Computed values

Formula, Symmetry, System, Functional, Remark, Result
one K atom on free-standing monolayer 1H-WSe2 with a vacancy of one W and three of its Se neighbours (cut from the upper face), -, at the transition state for passing through, r2SCAN+rVV10, -, deformation energy of the sheet 1.84 eV
4H-SiC, P6_3mc, "silver at the silicon position (Ag_{Si}), on the hexagonal site of Si, net spin 2 μB at charge +1 and 3 μB at charge 0", r²SCAN, "such barriers missed their lab check, and real ones can be far lower", classical capture barrier from the configuration-coordinate curves (hole capture at charge 0) 0.00 eV; Marcus capture barrier (hole capture at charge 0) 0.00 eV
β-Ga2O3, C2/m, "oxygen divacancy (V_{O}–V_{O}), on the O site with 3 Ga neighbours at a mean 1.91 Å and the O site with 3 Ga neighbours at a mean 1.87 Å, net spin 0 μB at charge +2 and 1 μB at charge +1", DD-r2SCAN, one charge is never the lowest (negative U), mass-weighted displacement ΔQ between the charge states (+2/+1) 5.05 amu^½ Å; largest displacement of an atom between the charge states (+2/+1) 0.54 Å
"hydroxylated monoclinic HfO2(-111), with 2.3 terminal OH and 2.3 bridging OH per nm²", -, "Cl atom (in C3H7Cl2Si; bonded to Si; accepting an H bond from O) of reacted Si(nPr)Cl3 (split into C3H7Cl2Si (on Hf and O) and Cl (on Hf)), coverage 0.76 per nm²", r2SCAN ΔSCF on r2SCAN+rVV10 geometries, "its lab check passed, but had no case like this; other products may be lower", "core-level Cl 2p3/2 binding energy (from the vacuum level of the adsorbate-free surface, calibrated to one measured line) 205.11 eV"
pristine TiN (100) facet, -, "Ru atom (bonded to 6 C, and to N of the surface) of intact adsorbed (benzene)(1,3-cyclohexadiene)ruthenium, coverage 0.86 per nm²", PBEsol ΔSCF on r2SCAN+rVV10 geometries, "not checked against measurements; partly dissociated, with a bond stretched by over 18%; less sure for a transition metal in a compound", "core-level Ru 3d5/2 binding-energy shift (relative to Ru bonded to 10 C in gaseous Ru(C6H6)(chd), after adding the adsorbate-free surface's work function) -2.49 eV"
Si, -, "zinc–boron defect pair (Zn_{Si}–B_{Si}), charge 0, spin 1/2, about Cs symmetry, nucleus: Si with 4 Si at 2.36 to 2.37 Å, 3.81 Å from the atom with the most spin, mean of 2 alike, the lower in isotropic coupling's size of 2 such", HSE06, the ground state is unsure; probably depends on the cell's size, net spin on the atom (in its Voronoi cell) 0.020 electrons; net s spin on the atom (in its PAW sphere) 0.001 electrons; net p spin on the atom (in its PAW sphere) 0.009 electrons
amorphous In-Ga oxide (In:Ga = 2:1), -, "Ga atom (neighbours O at 1.87, 1.88, 1.90 and 1.91 Å; nearest metal In at 3.14 Å; 4.4 Å from the defect) at an O vacancy (charge +1; the missing O was bonded to 4 In; nearest metals In at 2.1 Å, In at 2.2 Å, In at 2.3 Å, In at 2.7 Å and Ga at 3.6 Å)", LAK on r2SCAN geometries, not checked against measurements; a learned potential made the glass; the isotropic part lacks core polarization; this form is never the stable one in HSE06, isotropic ⁶⁹Ga hyperfine coupling 55.5 MHz; principal ⁶⁹Ga hyperfine value (smallest in size) 52.8 MHz; principal ⁶⁹Ga hyperfine value (middle in size) 53.2 MHz; principal ⁶⁹Ga hyperfine value (largest in size) 60.6 MHz
elementary step TaNBr3* → TaBr3* + N* over the nitrogen-terminated (10-11) facet of ε-phase TaN, -, -, harmonic transition-state theory on rev-vdW-DF2, "this method missed its lab check on barriers; the saddle has no imaginary mode on a rigid slab; the barrier may be too low, as DFT didn't follow the whole path", "log10 of the forward rate constant in s⁻¹ (200 °C) -5.2; log10 of the forward rate constant in s⁻¹ (300 °C) -2.0; log10 of the forward rate constant in s⁻¹ (400 °C) 0.2; log10 of the backward rate constant in s⁻¹ (300 °C, per site at unit coverages) 5.5"
α-quartz SiO2, -, "silicon monovacancy (V_{Si}), net spin 0 μB at charge -2 and 1 μB at charge -3", DD-r2SCAN, "a lower electronic state was found; an unsure charge correction; one vibration describes it poorly; such barriers missed their lab check, and real ones can be far lower", classical capture barrier from the configuration-coordinate curves (electron capture at charge -2) 0.10 eV; Marcus capture barrier (electron capture at charge -2) 0.06 eV
LuNi4B, P6/mmm, "(0001) top surface, current in that plane and perpendicular to [11-20], single crystal with fully diffuse surfaces", r2SCAN + a Boltzmann size-effect model, not checked against measurements; its bulk resistivity comes from a calculation that missed its lab check, square-wire resistivity at 295 K (5 nm wide) 71.6 μΩ cm; square-wire resistivity at 295 K (10 nm wide) 48.6 μΩ cm; square-wire resistivity at 295 K (20 nm wide) 36.9 μΩ cm
isolated W adatom on W(110) with 0.25 ML of Pb substituted into the surface layer, -, -, r2SCAN+rVV10, "the adatom is metastable, as it's lower once it enters or rearranges the surface; the added element's arrangement is assumed", energy change on exchange with a surface atom -3.015 eV
the gas-phase dissociation Hf(MeCp)(NMe2)2 → Hf(MeCp)(NMe2) + NMe2, -, -, r2SCAN-D4//ωB97X-D3(BJ), not checked against measurements; a ground state's spin is unsure, bond dissociation energy at 0 K 3.90 eV
unmodified (10-10) surface of B4-type (wurtzite) ZnO, -, "reaction Zn* + 2 HCl(g) + NH3(g) → Zn vacancy holding 2 H + ZnCl2(NH3)(g) at a top Zn atom (originally bonded to 3 O), 1.34 nm² cell", rev-vdW-DF2//r2SCAN+rVV10, not checked against measurements, overall reaction energy per atom removed -2.06 eV
gas-phase dissociative electron attachment e⁻ + AlMe3(PH3) → AlMe3⁻ + PH3, -, -, B2GP-PLYP-D3(BJ)//ωB97X-D3(BJ), not checked against measurements, thermochemical threshold energy at 0 K 0.56 eV
the gas-phase reaction Cu(iPrCp)2 → Cu(iPrCp) + iPrCp, -, -, a collision-limit estimate on r2SCAN-D4//PBE0-D3(BJ), not checked against measurements; the functionals disagree widely, log10 of an upper bound on the high-pressure rate constant in s⁻¹ (200 °C) -7.2; log10 of an upper bound on the high-pressure rate constant in s⁻¹ (300 °C) -2.3; log10 of an upper bound on the high-pressure rate constant in s⁻¹ (400 °C) 1.2
"In-Ga-Zn oxide (amorphous, 1:1:2 metal atomic ratio)", -, "Ga atom (bonded to 4 O; 3.11 Å from the defect) at an O vacancy (charge +2; the missing O was bonded to 1 In, 1 Ga and 2 Zn; nearest metals Zn at 1.8 Å, In at 2.3 Å, Zn at 2.5 Å, Zn at 3.0 Å and Ga at 3.1 Å)", LAK on r2SCAN geometries, "such values missed their lab check; a learned potential made the glass; includes a lasting rearrangement of the glass; the sign means little, as η is near 1", quadrupole coupling C_Q of ⁷¹Ga -19.9 MHz
wurtzite GaN, P63mc, "Mg on Ga's site next to interstitial F, in its lowest form at each charge", DD-r2SCAN, not checked against measurements, transition level above valence band (0/-1) 1.25 eV; pressure coefficient of the transition level's height above the valence band (0/-1) 0 meV/GPa; pressure coefficient of the transition level's depth below the conduction band (0/-1) 38 meV/GPa
"bare Cu(111) versus hydroxylated monoclinic ZrO2(-111), with 4.5 bridging OH per nm²", -, "initial uptake of HfI4 with no inhibitor, precursor at 10 Pa", transition-state theory on r2SCAN+rVV10 (no better than guessing on published processes), "this method missed its lab check on sticking probabilities; first steps on ideal surfaces, not a film's selectivity; this approach missed its lab check on selectivity; uptake on Cu(111) may be too high; uptake on ZrO2 may be too high", log10 of the uptake rate on Cu(111) over that on ZrO2 (150 °C) 0.0; log10 of the uptake rate on Cu(111) over that on ZrO2 (250 °C) 0.0; log10 of the uptake rate on Cu(111) over that on ZrO2 (350 °C) 0.0
"Ca+Zr co-substituted rocksalt AlN (cation-site fractions: 8.33% Ca, 8.33% Zr)", -, "stress-free, one quasi-random Al40Ca4Zr4N48 cell", r2SCAN+rVV10, the same calculation in HSE06 missed its lab check, calculated band gap (counting any defect levels) 2.4 eV
"In-Ga-Zn oxide (amorphous, 5:1:6 metal atomic ratio)", -, "O atom (bonded to 4 In at 2.13 to 2.55 Å), defect-free, quenched sample 3", r2SCAN with semicore states, such values missed their lab check; a learned potential made the glass, quadrupole coupling C_Q of ¹⁷O 2.73 MHz
reaction Al(CH3)ClF* → Al(CH3)F* + Cl* on γ-TiAl(110), -, -, non-spin-polarized r2SCAN+rVV10//rev-vdW-DF2 in VASP, the same calculation in rev-vdW-DF2 missed its lab check; these minima needn't be the lowest, forward barrier from the local minimum just before the transition state 0.305 eV; reverse barrier from the local minimum just after the transition state 0.051 eV
adsorbed CCHCCHO on Ru(10-15), -, -, RPBE//rev-vdW-DF2, the same calculation in rev-vdW-DF2 missed its lab check, "formation energy (against CH4(g), H2O(g) and H2(g)) 5.40 eV"
cubic Rh, Fm-3m, "fluorine interstitial defect (F_{i}), under 1 bar of F2, if no compound forms", r2SCAN+rVV10 on rescaled r2SCAN geometries, not checked against measurements, log10 of the solubility in F atoms per host atom (100 °C) -37.6; log10 of the solubility in F atoms per host atom (400 °C) -22.8; log10 of the solubility in F atoms per host atom (800 °C) -15.9
the gas-phase dissociation InH2(NiPr2)⁺ → InH2⁺ + NiPr2, -, -, ωB97M-V//ωB97X-D3(BJ), not checked against measurements, dissociation energy at 0 K 2.36 eV
bcc Mo Σ5 (310)[001] symmetrical tilt grain boundary with Zn impurity, -, one solute atom per 0.78 nm², PBEsol, the same calculation in r2SCAN missed its lab check, segregation energy from a substitutional site in bulk Mo (negative if bound) (most stable site) -0.30 eV
*Ta(CH2)(CH3)2Cl2 → *Ta(CH3)2Cl2 + *CH2 on the Al-terminated (110) facet of Al3Ta, -, -, rev-vdW-DF2, this method missed its lab check, activation barrier from the adsorbed reactant 0.40 eV
cubic BN, F-43m, "carbon at the boron position (C_{B}), in its lowest form at each charge", HSE06, not checked against measurements, "relaxation volume (charge -1, Fermi level at the valence band top) 3.4 Å³; relaxation volume (charge -1, Fermi level at the conduction band bottom) 2.9 Å³; slope of the formation energy with tensile biaxial strain in the (001) plane (charge -1, Fermi level at the valence band top, minimum over orientations) -165 meV/%; slope of the formation energy with tensile biaxial strain in the (001) plane (charge -1, Fermi level at the valence band top, maximum over orientations) -75 meV/%; slope of the formation energy with tensile strain under uniaxial stress along [110] (charge -1, Fermi level at the valence band top, minimum over orientations) -131 meV/%; slope of the formation energy with tensile strain under uniaxial stress along [110] (charge -1, Fermi level at the valence band top, maximum over orientations) 33 meV/%"
Mg-doped wurtzite ZnO with Mg on 66.7% of cation sites, -, "stress-free, one quasi-random Mg32Zn16O48 cell, single domain", r2SCAN+rVV10, this method missed its lab check, "piezoelectric constant d33 21.8 pm/V; piezoelectric constant d31 -9.2 pm/V; piezoelectric constant d15 -8.5 pm/V; piezoelectric constant d33,f of a clamped film (along c) 10.13 pm/V"
gas-phase electron-impact dissociative ionization e + GaH(NH2) → GaH⁺ + NH2 + 2e, -, -, PBE0-D3(BJ)//ωB97X-D3(BJ), not checked against measurements, thermochemical threshold energy at 0 K 10.55 eV
gas-phase reaction Ru(dmae)3 → Ru(dmae)2 + dmae, -, dmae: 2-dimethylaminoethoxo, PBE0-D3(BJ), -, Ru-O distance to the leaving ligand in the reactant 2.019 Å; Ru-N distance to the leaving ligand in the reactant 2.288 Å; total Wiberg-Mayer bond order to the leaving ligand 0.81; Bader charge on the leaving ligand in the reactant -0.54 e; electronic dissociation energy to unrelaxed fragments 456 kJ/mol
amorphous In2O3, -, "In atom (neighbours O at 2.03, 2.05, 2.15, 2.20 and 2.22 Å; nearest metal In at 3.12 Å; 2.31 Å from the defect) at an O vacancy (charge +2; the missing O was bonded to 4 In; nearest metals In at 1.9 Å, In at 2.3 Å, In at 2.6 Å, In at 2.8 Å and In at 3.0 Å)", r2SCAN ΔSCF, "not checked against measurements; a learned potential made the glass; without the cell's charged background, about 0.2 eV higher per unit of positive charge", core-level In 3d binding-energy shift (relative to its element's mean in the defect-free film) 0.47 eV
β-Si3N4(0001) with 6.0 surface NH2 and 6.0 surface NH species per square nanometre, -, "reaction N-SiCl3* + N2H4 → N-SiCl2(NHNH2)* + HCl (co-reactant's ligand exchange; following N-H* + SiCl4 → N-SiCl3* + HCl; the grafted Si is bonded to one NH of the surface), 1.50 nm² cell", r2SCAN+rVV10, this method missed its lab check on barriers; other bonds change too, "reverse barrier (from the adsorbed products) 0.89 eV; overall barrier (largest rise from any state to a later one, desorption included) 1.19 eV"